PBEsol predicts that Ir2CoNi [I4/mmm] has a N(E) within ~0.4 eV of EF of 1.446 states/eV per atom, a spin polarization near the Fermi level of -11.50 % and a largest atomic spin magnetic moment of 0.636 μ_B.

r2SCAN+rVV10 predicts that tetragonal La₃Ni₂O₆ [I4/mmm] has a N(E) within ~0.4 eV of EF of 0.194 states/eV per atom.

HSE06 gives a neutral Ta-on-Si antisite in TaWSi [Pnma] (24-atom cell) a N(E) within ~0.4 eV of EF of 0.436 states/eV per atom.

optB88-vdW predicts that the Va_Sb⁰ defect (4-fold site) in tetragonal Ba₂ScPd₄Sb₃ [P4̄m2] (30-atom cell) has a N(E) within ~0.4 eV of EF of 0.638 states/eV per atom.

PBEsol predicts that orthorhombic YFeAl₄ [Pmma] has a N(E) within ~0.4 eV of EF of 0.511 states/eV per atom.

r2SCAN predicts that the Va_Ba⁰ defect in tetragonal BaAu₂Ga₂ [P4/nmm] (40-atom cell) has a N(E) within ~0.4 eV of EF of 0.504 states/eV per atom.

SCAN+rVV10 gives the Ti_Sc defect (next to 10 Cu and 8 Ni) in orthorhombic Sc₂Ni₅Cu₅ [Pmmm] (1 in 4) a N(E) within ~0.4 eV of EF of 0.781 states/eV per atom.

r2SCAN predicts that the Va_Cu⁰ defect in trigonal Mg₃Y₃AuCu₂ [P31m] (27-atom cell) has a N(E) within ~0.4 eV of EF of 0.775 states/eV per atom.

r2SCAN+rVV10 predicts that the Fe_Ir defect (site 2 of 2) in tetragonal Zr₄MoIr₃ [I4/mmm] (1 in 12) has a N(E) within ~0.4 eV of EF of 0.425 states/eV per atom, a spin polarization near the Fermi level of 7.44 %, a net spin magnetisation per cell of 0.928 μ_B and a largest atomic spin magnetic moment of 1.850 μ_B.

PBEsol gives Au substituting for Ir (next to 10 Ir and 2 Rh) in Ir7Rh [Fm-3m] (1 in 28) a N(E) within ~0.4 eV of EF of 0.985 states/eV per atom.

PBEsol gives the Sn_Ga⁰ defect (site 3 of 4) in tetragonal Ca₂AgGa₆Sn [P4̄m2] (30-atom cell) a N(E) within ~0.4 eV of EF of 0.280 states/eV per atom.

PBEsol gives the Li_Ge defect in hexagonal Ti₅Ge₃ [P6₃/mcm] (8.33% Li) a N(E) within ~0.4 eV of EF of 0.801 states/eV per atom.